## LuCuP2Se6 in P31c
DFT-HSE06 results
calculated band gap: 2.48 eV

## CsHg2I5 in P321
DFT-HSE06 results
calculated band gap: 2.18 eV